1. CaSnN2 (I-42d): GGA-PBEsol me* 0.24 m0